Simulation summary

r²SCAN+rVV10 gives amorphous Sn0.51Ga0.39Zn0.1O1.705 (remark: a learned potential made the glass) a ⟨Z*⟩ of Ga of 3.03 e, a ⟨Z*⟩ of O of -2.03 e, a ⟨Z*⟩ of Sn of 4.03 e and a ⟨Z*⟩ of Zn of 2.25 e.

r²SCAN+rVV10 predicts that amorphous Zr0.57Hf0.33Nb0.1O2.05 (remark: a learned potential made the glass) has a ⟨Z*⟩ of Hf of 5.09 e, a ⟨Z*⟩ of Nb of 5.72 e, a ⟨Z*⟩ of O of -2.54 e and a ⟨Z*⟩ of Zr of 5.19 e.

r²SCAN+rVV10 predicts that amorphous Sb0.35Te0.3Se0.35 (remark: a learned potential made the glass) has a ⟨Z*⟩ of Sb of 3.50 e, a ⟨Z*⟩ of Se of -2.35 e and a ⟨Z*⟩ of Te of -1.32 e.

r²SCAN+rVV10 gives amorphous HfLaZrOxNy (Hf:La:Zr = 62:25:13, O:N = 69:31) (remark: a learned potential made the glass) a ⟨Z*⟩ of Hf of 4.72 e, a ⟨Z*⟩ of La of 4.32 e, a ⟨Z*⟩ of N of -3.26 e, a ⟨Z*⟩ of O of -2.67 e and a ⟨Z*⟩ of Zr of 4.80 e.